Calculated properties

V3P2Se3 (P-62m) by PBE (remark: doubtful: it includes the strain energy of another functional's geometry) → formation energy -0.24 eV/atom
tetragonal ordered Zr<sub>0.5</sub>Ti<sub>0.5</sub>Se<sub>2</sub> (P-4m2, #115) by PET-OMat-S (machine-learned potential) → formation energy -0.90 eV/atom
rhombohedral In<sub>4</sub>TeSe<sub>2</sub>S (R3m, #160) by PET-MAD-S 1.6+D3(BJ) (machine-learned potential) → formation energy -0.62 eV/atom
tetragonal ordered Hf<sub>0.4</sub>Zr<sub>0.6</sub>Se<sub>2</sub> (I4/mmm, #139) by MACE-MPA-0 (machine-learned potential) → formation energy -1.02 eV/atom